- lanthanum nickel arsenide LaNiAs₂ [P2₁/m, no. 11], nonmagnetic calculation: DFT (r2SCAN) volume 20.6 Å³/atom
- potassium vanadium telluride KV₅Te₈ [C2/m, no. 12]: r2SCAN+rVV10 volume 26.4 Å³/atom